[GLLB-SC] CdLi2Cl4 (Cmmm): calculated difference between the direct and fundamental band gaps (GLLB-SC) = 0.02 eV